Calculated properties

## h-boron nitride, N-on-B antisite defect paired with H at an interstitial site, at the measured lattice, charge -2, spin 1/2, about C1 symmetry, nucleus: N with 3 B at 1.42 to 1.53 Å, 2.49 Å from the atom with the most spin
PBEsol on HSE06 geometries results
isotropic ¹⁴N hfcc: 7.11 MHz
dipolar hyperfine coupling T of ¹⁴N (A∥ = A_iso + 2T): 1.11 MHz
¹⁴N nuclear quadrupole coupling constant: -0.43 MHz
local spin population from Voronoi analysis: 0.019 electrons

## reaction Zr(cyclo[C(CH2)CHCHCHCH])(MeCp)* → Zr(MeCp)* + cyclo[C(CH2)CHCHCHCH]* on Si-terminated ZrSi2(021) (axes c < a < b)
harmonic transition-state theory on optB88-vdW//rev-vdW-DF2 results
remark: the same calculation in rev-vdW-DF2 missed its lab check on barriers; a lower path, on which other bonds change too, may exist; only an estimate, as no saddle converged
log10 of the forward rate constant in s⁻¹ at 200 °C: -1.9
log10 of the forward rate constant in s⁻¹ at 300 °C: 0.9
log10 of the forward rate constant in s⁻¹ at 400 °C: 2.9
lg(k_rev/s⁻¹) at 300 °C, site-normalised, unit coverages: -3.6

## luzonite-type Ga₃AlAs₄, C at an interstitial site, ordered alloy, chemical potentials referenced to the elemental phases
HSE06 hybrid DFT results
remark: a lower state may be missing; not checked against measurements
defect formation energy E^f for a mid-gap Fermi level: 4.83 eV
most stable charge state with the Fermi level at midgap: 0.00 e
formation energy in the +1 charge state with the Fermi level at the valence band maximum: 4.46 eV
formation energy in the 0 charge state with the Fermi level at the valence band maximum: 4.83 eV
formation energy in the -1 charge state with the Fermi level at the valence band maximum: 5.87 eV
formation energy in the -2 charge state with the Fermi level at the valence band maximum: 7.51 eV

## Ge(100)-2×1 with both atoms of every dimer capped by a single H, reaction Ge-H* + AlMe3 → Ge-Me* + AlHMe2 (ligand's swap with surface hydrogen), lateral cell area of 1.28 nm²
transition-state theory on ωB97M-V//r2SCAN+rVV10 results
remark: not checked against measurements
log10 of the rate in s⁻¹ per unoccupied site for gas-phase reactant at 1 Torr crossing the barrier at 100 °C: -10.2
log10 of the rate in s⁻¹ per unoccupied site for gas-phase reactant at 1 Torr crossing the barrier at 200 °C: -8.2
log10 of the rate in s⁻¹ per unoccupied site for gas-phase reactant at 1 Torr crossing the barrier at 300 °C: -6.9
log10 of the rate in s⁻¹ per unoccupied site for gas-phase reactant at 1 Torr crossing the barrier at 400 °C: -6.0
common logarithm of the rate constant in s⁻¹ for the adsorbed reactant to cross the barrier at 100 °C: -5.1
common logarithm of the rate constant in s⁻¹ for the adsorbed reactant to cross the barrier at 200 °C: -1.5

## monoclinic (P21/c) Hf0.5Zr0.5O2 with Sc on 3.12% of the cation sites and F on 1.56% of the anion sites, stress-free, one quasi-random Zr16Hf15ScO63F cell
r2SCAN+rVV10 results
effective coordination number (ECN) of Sc: 6.8
d_mean(Sc), bond length: 2.146 Å
effective coordination number (ECN) of Hf: 6.7
d_mean(Hf), bond length: 2.127 Å
effective coordination number (ECN) of Zr: 6.7
d_mean(Zr), bond length: 2.140 Å

## wurtzite gallium(III) nitride, substitutional Ca on the Ga site paired with substitutional P on the N site, M_tot = 1 μ_B at q = 0, M_tot = 0 μ_B at q = -1
r2SCAN meta-GGA results
remark: the pair isn't bound at some charges; such values missed their lab check
PL FWHM (0 K, electron capture, initial charge 0): 0.36 eV

## α-aluminum oxide, substitutional C on the Al site paired with substitutional La on the Al site, charge +2, spin 1/2, about C1 symmetry, nucleus: O with 4 Al at 1.85 to 1.98 Å, 4.83 Å from the atom with the most spin
HSE06 hybrid DFT results
smallest-magnitude principal value of the ¹⁷O hyperfine tensor: -0.17 MHz
oxygen-17 hyperfine interaction tensor eigenvalue with the middle absolute value: -0.19 MHz
largest-magnitude principal value of the ¹⁷O hyperfine tensor: -9.66 MHz
core-polarisation term of the isotropic ¹⁷O HFCC: 2.46 MHz

## cubic STO in Pm3̄m, substitutional Ce on the Sr site
HSE06 hybrid DFT results
remark: not checked against measurements
PL FWHM (300 K, electron capture, initial charge +2): 0.69 eV